Calculated properties

K6Si2OS6 (P21/c) by r²SCAN+rVV10 -> energy offset between the first and second valence bands 0.00 eV
TlLa2IO8 (C2/m) by r²SCAN -> conduction-band effective mass 0.60 mₑ
Pb2SmAl3O8 (Pn-3m) by r²SCAN -> n(Pb 6s) per atom summed over filled states 1.8, occupied Pb 6s band centre relative to the VBM -5.40 eV, n(Pb 6p) per atom summed over filled states 1.0, occupied Pb 6p band centre relative to the VBM -2.25 eV, n(Sm 5d) per atom summed over filled states 1.1, occupied Sm 5d band centre relative to the VBM -2.33 eV
BaSr6 (P-1) by r²SCAN -> closest Sr–Sr contact distance 4.16 angstrom, closest Ba–Ba contact distance 4.23 angstrom
Y3ZnIn3Ge2 (P-62m) by r²SCAN -> yttrium 4d density of states at the Fermi energy per eV per yttrium atom 0.67, zinc 3d density of states at the Fermi energy per eV per zinc atom 0.013, indium 5s density of states at the Fermi energy per eV per indium atom 0.033, indium 5p density of states at the Fermi energy per eV per indium atom 0.16, germanium 4s density of states at the Fermi energy per eV per germanium atom 0.013, germanium 4p density of states at the Fermi energy per eV per germanium atom 0.19
SbPoBr (P3m1) by r²SCAN+rVV10 -> V/N 33.7 A^3/atom
NdP5O14 (P21/c) by r²SCAN -> hole band mass in a direction inclined at 6° to [001] 19 mₑ, hole eff. mass (b direction) 23 mₑ
Nb6MoPt (Pm-3) by r²SCAN -> n(Nb 4d) per atom summed over filled states 4.2, centre of gravity of the occupied Nb 4d states with respect to the Fermi energy -2.01 eV, n(Mo 4d) per atom summed over filled states 5.2, centre of gravity of the occupied Mo 4d states with respect to the Fermi energy -1.93 eV, n(Pt 5d) per atom summed over filled states 8.7, centre of gravity of the occupied Pt 5d states with respect to the Fermi energy -4.26 eV
MgIrAuZn (Pmmm) by r²SCAN -> shortest Ir–Zn distance 2.70 angstrom, shortest Mg–Au distance 2.70 angstrom
C16H14N4O6 (C2/c) by r²SCAN+rVV10 -> density-of-states mass of conduction electrons 4.0 mₑ, effective density of states in the conduction band at 300 K 2e+20 cm⁻³, energy separation between the two lowest conduction bands 0.00 eV, effective mass of holes 17 mₑ, effective hole mass for density of states calculations 17 mₑ, 300 K effective density of valence-band states N_V 1.7e+21 cm⁻³
Cs4AgI2Cl (P2/m) by r²SCAN+rVV10 -> hole eff. mass (b direction) 1.4 mₑ, effective mass of holes in a direction inclined at 5° to [10−1] 6.7 mₑ, effective mass of holes in a direction inclined at 5° to [101] 35 mₑ
BaAu2GaSi (P4/nmm) by r²SCAN -> DOS(E_F) (with SOC) 0.46 per eV per atom